DFT results

Compound & Case & Method & κ_lat [W/mK] & Lattice thermal conductivity κ_l in the absence of isotopic disorder [W/mK] & κ_lat (grain size 100 nm) [W/mK] & Phononic thermal diffusivity [mm²/s] & ρc_v [MJ/(m³ K)] & Anharmonic linewidth/frequency (heat-capacity-weighted, %) \\
\hline
alpha-magnesium dichloride & 600 K & r²SCAN+rVV10 & 3.5 & 3.5 & 3.0 & 1.9 & 1.83 & 5.3 \\